Calculated properties

Crystal & Symmetry & System & Theory & Result \\
\hline
tellurium dioxide & C2/c & - & r²SCAN+rVV10 and r²SCAN & mean longitudinal polar phonon 68 meV \\
SrLa$_2$Se$_4$ & Fd-3m & temp. 600 K & r²SCAN+rVV10 & lattice thermal conductivity 1.1 W/(m K); isotopically pure lattice thermal conductivity 1.1 W/(m K); lattice thermal conductivity in 100 nm grains 0.91 W/(m K); lattice thermal diffusivity 0.94 mm²/s; isochoric heat capacity 1.15 MJ/(m³ K); heat capacity weighted anharmonic linewidth percent of frequency 3.8 \\